Computed values

[DFT (PBEsol)] CrB-type YGe in Cmcm, orthorhombic: electron-phonon coupling constant λ = 0.269, electron MFP at 300 K = 8.086 nm
[r²SCAN+D3(BJ)] NaAuCdSiS2Se2 in P1: CBM effective mass = 0.30 m₀
[HSE06+D3(BJ)] Cl4 S1 Se3 Y4 in Fmm2, orthorhombic, sheared by +0.75% between the [100] and [001] axes: calculated smallest valence-to-conduction band gap at the same k-point = 3.337 eV, strain energy = 0.037 meV atom⁻¹, stress in shear = 0.059 GPa
[DFT (PBEsol)] SrCaBeP2 in Cmc21: V/N = 21.2 Å³ per atom
[DFT (PBEsol)] VRuIr2O8 in Immm (remark: doubtful): θD from the mean sound velocity = 500.7 K
[DFT (r2SCAN)] rock-salt CaO in Fm-3m, -0.8% uniaxial strain along [110]: density = 3.394 g/cc, mean nearest-neighbour (NN) spacing = 2.390 Å, shortest bond length from Ca to its first coordination sphere = 2.390 Å, distance from calcium to the furthest atom in its first coordination sphere = 2.401 Å, average Poisson strain = 0.176 %; vs experiment: unstrained CaO (rock salt, Fm-3m): density = 3.3453 g/cm³ (299 K, X-ray density)
[DFT (LDA)] Cd2 Cu1 In1 Se4 in Cm, monoclinic, (010)-plane biaxial strain: +2%: lowest zone-centre optic mode frequency (negative when imaginary) = 37.94 cm^-1
[PET-OMAD-S (machine-learned potential)] ordered Mg0.5Cd0.5GeP2 in I-4, tetragonal: bulk modulus B0 = 70 GPa
[evGW0@r²SCAN] elpasolite Cs2KCuF6: calculated bandgap energy = 6.37 eV
[DFT (r2SCAN)] AsTeF in P63mc: lowest zone-centre optic mode frequency (negative when imaginary) = -52.97 cm^-1, ε∞ (isotropic average) = 9.283, polarization-averaged long-wavelength refractive index = 3.047
[DFT (PBEsol)] F2 Fr1 K1 in R-3m, rhombohedral: CBM effective mass = 0.38 m₀
[hybrid DFT (HSE06)] I1 La1 Te1 in P4/nmm, tetragonal: V/N = 34.4 Å³ per atom